Computed values

monoclinic PtNiTa (C2/m), under 3 GPa
functional: TM
remark: doubtful: the average over energy may be far from the value at the Fermi level itself, and can even change the other way
near-Fermi-level density of states (DOS, window half-width ≈ 0.4 eV): 0.467 states/eV per atom

monoclinic Pt2Zr2Se5Te3 (Pm), under uniaxial strain of +1.6% in the [100] direction, other dimensions fixed
functional: rev-vdW-DF2
near-Fermi-level density of states (DOS, window half-width ≈ 0.4 eV): 0.285 states/eV per atom
strain energy per atom: 1.721 meV/atom
uniaxial tensile stress (negative in compression): 1.423 GPa

tetragonal AlRh2Fe (P4/mmm), 120° spiral spin structure
functional: PBEsol
near-Fermi-level density of states (DOS, window half-width ≈ 0.4 eV): 0.875 states/eV per atom
maximum local spin moment: 3.172 μ_B
energy referenced to the calculation started from parallel spins: 95.87 meV per Fe atom

PdAgCuS4 (Imma), at 6 GPa
functional: HSE06
remark: doubtful: the average over energy may be far from the value at the Fermi level itself, and can even change the other way
near-Fermi-level density of states (DOS, window half-width ≈ 0.4 eV): 0.189 states/eV per atom

rhombohedral Zn17Y2 (R-3m), +2.4% (0001) biaxial strain
functional: BEEF-vdW
near-Fermi-level density of states (DOS, window half-width ≈ 0.4 eV): 0.285 states/eV per atom
strain energy per atom: 8.869 meV/atom
average in-plane stress (tensile positive): 3.614 GPa

orthorhombic Al6Rh2IrCo2Ru (Pmm2), Pmm2 site ordering, fraction of unlike pairs = 33%
functional: r²SCAN
near-Fermi-level density of states (DOS, window half-width ≈ 0.4 eV): 0.251 states/eV per atom

monoclinic SiSbTe3 (Cm)
functional: r2SCAN+rVV10
near-Fermi-level density of states (DOS, window half-width ≈ 0.4 eV): 0.399 states/eV per atom
configurational energy relative to the ordered Cm structure containing 33% unlike pairs: -0.001 meV/atom

orthorhombic HgZn2Co3Zr3 (Amm2)
functional: HISS
near-Fermi-level density of states (DOS, window half-width ≈ 0.4 eV): 0.374 states/eV per atom
spin polarisation near the Fermi level: 20.13 %
maximum local spin moment: 1.840 μ_B

tetragonal Co8WTiTa2 (P-4m2)
functional: r²SCAN
near-Fermi-level density of states (DOS, window half-width ≈ 0.4 eV): 1.062 states/eV per atom
spin polarisation near the Fermi level: -12.57 %
maximum local spin moment: 1.543 μ_B

Y6As2SbBi3 (C2/m), -4.5% uniaxial strain along [100], other dimensions held
functional: MS1
near-Fermi-level density of states (DOS, window half-width ≈ 0.4 eV): 0.151 states/eV per atom

monoclinic Co4V3TaGe4 (Pm)
functional: r²SCAN
near-Fermi-level density of states (DOS, window half-width ≈ 0.4 eV): 0.711 states/eV per atom

TaCo (Pmma)
functional: HSE06
near-Fermi-level density of states (DOS, window half-width ≈ 0.4 eV): 0.639 states/eV per atom